Calculated properties

Calculations on a neutral Rh-on-Ti antisite in TiRhP [P31m] (27-atom cell, from the pure elements) with PET-MAD-S 1.6 (machine-learned potential) yield a ΔEf of 1.65 eV.
With OFR2, we obtain for the (10-10) facet of FeV3Nb2 [P63/mmc, hexagonal] (slab thickness = 12.9 Å) an E_vac − EF of 4.21 eV.
With r²SCAN, we obtain for a Te_S center (next to 1 Ag and 3 In) in AgInS2 (silver indium disulfide) [Pmn21, orthorhombic] (1 of 16 replaced) a DOS within ~0.4 eV of EF of 0.052 states/eV per atom.
With GGA-PBEsol, we obtain for an In_Mn center in Fe3MnSe4 [P-42m, tetragonal] (1 of 4 replaced) a lattice parameter along the a axis of 5.325 angstrom, a lattice parameter c of 5.343 angstrom, an average bond length at the dopant site (10 nearest neighbors) of 2.663 angstrom and a volumetric strain based on volume per atom of 0.691 %.
Calculations on the (001) facet of NiSeS [P213, cubic] (slab thickness = 11.3 Å) with GGA-PBEsol yield a DOS within ~0.2 eV of EF of 0.642 states/eV per atom.
With HSE, we obtain for an As_O center (next to 4 Sc) in ScO2 (scandium dioxide) [C2/m, monoclinic] (1 of 16 replaced) an average bond length at the dopant site (4 nearest neighbors) of 2.464 angstrom and a volumetric strain based on volume per atom of 7.876 %.
Calculations on Al substituting for Nb in Zr3NbTe8 [R-3m] (1 in 4) with HSE06+D3(BJ) yield a DOS within ~0.4 eV of EF of 0.320 states/eV per atom.
With GGA-PBEsol, we obtain for a neutral V_F center (next to 2 Ca) in CaCs4F5 [I4/m, tetragonal] (supercell size: 30 atoms) a DOS within ~0.4 eV of EF of 0.221 states/eV per atom.
With r²SCAN, we obtain for an Ag_Au center in Cu13Au2 [P-1, triclinic] (1 of 4 replaced) a substitution energy of 0.45 eV.
With r²SCAN+D3(BJ)-ATM+SOC, we obtain for a Ga_Al center (site 6 of 7) in Al4Mo [Cm, monoclinic] (1 of 24 replaced) a substitution energy of 0.02 eV.
Calculations on the (010) surface of ScNbCo2Sb2 [Pmn21] (8.4 Å film) with r²SCAN yield an E_surf of 2.01 J/m².
Calculations on FeMn3B3C [Pm, monoclinic] with r²SCAN+rVV10 (remark: doubtful: the cell and its end members may not have kept one structure) yield an alloy formation enthalpy from the Pm parent compounds Mn3FeB4 and Mn3FeC4 of 27.88 meV/atom.
Calculations on Ti4AuInC2 [P-6m2] with HSE yield a DOS within ~0.4 eV of EF of 0.440 states/eV per atom.
Calculations on a freestanding sheet of Nb2CSe2 with HSE yield a DOS within ~0.4 eV of EF of 0.181 states/eV per atom.
Calculations on Al substituting for Si (9-fold site) in ZrTaIr2Si2 [P21/m] (1 in 8) with r²SCAN+D3(BJ)-ATM+SOC yield a DOS within ~0.4 eV of EF of 0.468 states/eV per atom.
Calculations on the (100) surface of YPt2In [P21/m] (10.5 Å film) with GGA-PBEsol yield an E_vac − EF of 3.67 eV.